DFT results

BiTeCl (space group P63mc), sheet, 2 layers
functional: r²SCAN+D3(BJ)
energy of cleavage: 0.31 J m⁻²